Computed values

Formula; Space group; System; Functional; Distance between the Si-Si neighbours that the load stretches most (at 12.5% tensile strain) [Å]
tetragonal MoSi₂ (molybdenum disilicide); I4/mmm; C11b lattice, tensile axis [100], 4 GPa isotropic pressure maintained, all other σij relaxed, σ and ε taken from the pressurized state; r2SCAN; 2.709